With r²SCAN, we obtain for the (Sn<sub>Hf</sub> + W<sub>Hf</sub>) complex in monoclinic hafnia (charge +2, atom: O with 1 W at 2.04 Å, 1 Sn at 2.09 Å and 1 Hf at 2.14 Å, 2.0 Å from the defect) an O Bader charge q (ground state) of -1.21 e and an O Bader charge variation ΔQ with respect to the perfect lattice of 0.08 e.